Computed values

- In5Al3P8 in Cm: DFT (r2SCAN) length of lattice vector a 27.57 Å, b-axis length 4.048 Å, lattice constant c 7.010 Å